AgCu3Si2Te8Zn2 (space group C2, No. 5), (010) in-plane biaxial strain of +0.5% | PBEsol | median energy of the optical transitions: 2.992 eV | energy relative to the unstrained cell: 0.248 meV/atom | mean in-plane stress, positive in tension: 0.315 GPa
Al3MgSr (space group I-4m2, No. 119) | r2SCAN (remark: without LO-TO splitting) | top optical phonon: 349 cm⁻¹
Hf2O8TiV (space group Pmm2, No. 25) | LDA | net moment: 0.08 μB per atom
Cr10W (space group C2/m, No. 12), (010) in-plane biaxial strain of +1% | PBEsol | density of states within about 0.4 eV of the Fermi level: 0.777 states/eV per atom | energy relative to the unstrained cell: 4.244 meV/atom | mean in-plane stress, positive in tension: 5.735 GPa
D022 NbPd3 (space group I4/mmm) | MACE-MPA-0 (machine-learned potential) | energy of formation: -0.43 eV per atom
FeLu3O6 (space group Cmc21, No. 36), in the unit cell of La3FeO6 | r2SCAN | largest spin moment on one atom: 3.982 μB | median energy of the optical transitions: 8.003 eV
B3GaN4 (space group Imm2, No. 44), at 4 GPa | rev-vdW-DF2 | volume: 9.6 Å³ per atom
Sr2SiCN4 (space group C2/m), -0.8% biaxial strain in the (001) plane | PBEsol | lattice constant a: 11.21 Å | lattice constant b: 3.955 Å | lattice constant c: 6.701 Å | density: 3.179 g/cm³ | mean distance to the nearest neighbour: 1.700 Å | shortest distance from C to its first shell of neighbours: 1.241 Å
CoCu4Nb (space group F-43m, No. 216), (001) in-plane biaxial strain of +1.5% | HSEsol (remark: doubtful: the average over energy may be far from the value at the Fermi level itself, and can even change the other way) | density of states within about 0.2 eV of the Fermi level: 0.164 states/eV per atom
S3SeSi2 (space group P-1, No. 2), P-1 chemical order, 0% hetero-pairs | HSE06+D3 | volume: 27.1 Å³ per atom
Ta2W3Mo2 (space group R-3m), +2% biaxial strain in the (0001) plane, other dimensions held | r²SCAN+SOC | calculated band gap: 0.00 eV
Br2IRb (space group R-3m, No. 166) | PBEsol+D3 | lowest optical phonon at the zone centre (negative if imaginary): 35.85 cm⁻¹
SeSn3Te5Zn3 (space group P2/m, No. 10) | PBEsol | energy of formation: -0.22 eV per atom
Ba4PdPt (space group C2/m, No. 12) | PBEsol | density of states within about 0.2 eV of the Fermi level: 0.453 states/eV per atom
C2MnSc (space group P4/nmm, No. 129) | HSE06 (remark: doubtful; without LO-TO splitting) | top optical phonon: 1316 cm⁻¹
CaRhO6Br (space group P312), +2.4% biaxial strain in the (0001) plane | r2SCAN | energy relative to the unstrained cell: 13.17 meV/atom | mean in-plane stress, positive in tension: 7.070 GPa
MgZnSiAl2 (space group I4mm) | r2SCAN | density: 3.237 g/cm³ | mean distance to the nearest neighbour: 2.548 Å | lattice constant a: 4.034 Å | lattice constant c: 10.83 Å | mean distance from the Si site to its 5 nearest neighbours: 2.505 Å
Sr2HfZrP4 (space group Imma) | r2SCAN | volume: 22.7 Å³ per atom
Hg2Pb3S5 (space group R3m, No. 160) | LDA | calculated smallest direct gap: 0.701 eV
CoN5Zr4 (space group I4/m, No. 87), ferromagnetic | HSE06 | volume: 11.6 Å³ per atom
Ba2F6Fe (space group I4/mmm, No. 139), ferromagnetic | HSE06 | largest spin moment on one atom: 3.719 μB [expt.: Ba2F6Fe (I4/mmm): ordered moment = 3.46 μB (for Fe, 4.2 K)]
LaMnNP (space group P4/nmm, No. 129), (001) in-plane biaxial strain of +3% | LDA | volume: 14.7 Å³ per atom
Hg2MgTe3 (space group P-3m1) | HSE06 | volume: 27.6 Å³ per atom
AgTlO2 (space group R-3m) | SevenNet-0 (machine-learned potential) | volume: 17.1 Å³ per atom
CrH6Li3 (space group C2/m, No. 12) | PBEsol (remark: doubtful) | hole mass (harmonic mean over directions): 5.322 m_e
GeSb4Se7 (space group P-3m1, No. 164) | SCAN+rVV10 | energy of formation: -0.24 eV per atom
CdCs4Ge2Zn (space group C2/m, No. 12) | MACE-MPA-0 (machine-learned potential) | bulk modulus: 11 GPa
AgCuLiTaTe4 (space group P222, No. 16) | HSE06 | calculated band gap: 1.65 eV
TiNbMn2 (space group P4/mmm) | SevenNet-0 (machine-learned potential) | shear modulus (Hill average): 43.99 GPa | Young's modulus (Hill average): 123.7 GPa | elastic constant C11: 367.7 GPa | elastic constant C12: 144.7 GPa | elastic constant C13: 150.1 GPa | elastic constant C33: 334.6 GPa
MgMoO4 (space group C2/c, No. 15) | r²SCAN+rVV10 | shear modulus (Hill average): 46.28 GPa | Young's modulus (Hill average): 111.6 GPa | Poisson's ratio (Hill average): 0.206
HfTiAsSb (space group P3m1), P3m1 order with 12% unlike pairs | HSE06 | calculated band gap: 0.00 eV
Ag2GeSnTe4 (space group Fmm2, No. 42) | PBEsol (remark: without LO-TO splitting) | top optical phonon: 215 cm⁻¹